DFT results

1. orthorhombic BaTiO3, +3% uniaxial deformation along [010], cell otherwise fixed: MACE-MPA-0 (machine-learned potential) E_strain 7.027 meV per atom, uniaxial stress (tension positive) 5.233 GPa
2. tsumoite (BiTe), under biaxial strain of +0.8% in the (0001) plane: PBE+D3(BJ) E_strain 0.840 meV per atom, avg. in-plane stress (+ = tension) 0.494 GPa
3. TaPtS3Se, 2D slab, biaxially strained in plane by +2%: MACE-MPA-0 (machine-learned potential) E_strain 9.071 meV per atom, average in-plane stress (tensile positive) 1.975 N/m
4. ZrTiP2Cl2, sheet, +1% biaxial strain in its plane: DFT (PBEsol) E_strain 2.043 meV per atom, average in-plane stress (tensile positive) 1.226 N/m
5. EuSnN2 (No. 156), (0001)-plane biaxial strain: +1.6%, cell clamped out of plane: MACE-MPA-0 (machine-learned potential) E_strain 3.855 meV per atom, avg. in-plane stress (+ = tension) 2.029 GPa
6. YScTa2O8 (No. 3), +1.6% uniaxial deformation along [010], cell otherwise fixed: DFT (PBEsol) E_strain 1.430 meV per atom, uniaxial stress (tension positive) 2.870 GPa
7. PdAuSn2 (P-3m1), +0.75% uniaxial strain along [0001]: PET-OMat-S (machine-learned potential) E_strain 0.249 meV per atom, uniaxial stress (tension positive) 0.442 GPa
8. Ni2PCl (No. 115), under biaxial strain of -0.8% in the (110) plane: DFT (PBE) E_strain 0.672 meV per atom, avg. in-plane stress (+ = tension) -0.819 GPa
9. HfW3Mo2N6 (No. 164), under biaxial strain of +2% in the (0001) plane: MACE-MPA-0 (machine-learned potential) E_strain 16.72 meV per atom, avg. in-plane stress (+ = tension) 11.96 GPa
10. cubic K2SiF6 (Fm-3m), +3% biaxial strain in the (001) plane, other dimensions held: DFT (r2SCAN) E_strain 4.173 meV per atom, avg. in-plane stress (+ = tension) 1.431 GPa
11. W2MoO9 (No. 65), under biaxial strain of -2% in the (001) plane: PET-MAD-S 1.6 (machine-learned potential) E_strain 17.96 meV per atom, avg. in-plane stress (+ = tension) -9.916 GPa
12. matlockite-type SrFCl (No. 129), under biaxial strain of +1.2% in the (001) plane: DFT (PBE) E_strain 1.145 meV per atom, avg. in-plane stress (+ = tension) 0.727 GPa